DFT results

With HSE, we obtain for Au2AgZn (R-3m) (remark: doubtful: it includes the strain energy of another functional's geometry) an E_form of -0.10 eV/atom.
With r2SCAN+SOC, we obtain for a (100) slab of Hf2IrSi2 (P4/mbm) (6.2 Å thick film) a DOS within ~0.2 eV of EF of 0.606 states/eV per atom.
With rVV10, we obtain for ZrSn2S4Se2 (C2/m) an E_form of -0.79 eV/atom.
With r²SCAN, we obtain for Ba4O3 (P-43m) a harmonic mean of the directional hole effective masses of 0.507 m0, a GH of 9.88 GPa, a Hill-averaged Young's modulus of 27.06 GPa, a C11 of 42.80 GPa, a C12 of 30.33 GPa and a C44 of 13.45 GPa.